First-principles data

According to r2SCAN+rVV10, the etch step F2(g) → F (on a further Si and a further Si) + F (on a further Si), with the surface's Si-Si parted (the first reaction of F2 near the C-Si back bond of (*Si)CF3; once the site has reacted with 2 F2; C in place of the reacting Si atom) on (2×1) Si(100) with one fluorine atom chemisorbed on each atom of the surface dimers (computational cell spanning 1.18 nm² in the surface plane) has a change in surface-normal dipole per cell with products adsorbed vs. the pre-reaction surface (outward positive) of -0.09 e Å.